Calculated properties

formula; symmetry; system; theory; substitutional energy [eV]
CaMnC₂O₆; R-3, no. 148; Ca-site Bi (Bi_Ca), substitution level 1/4; r2SCAN; 7.71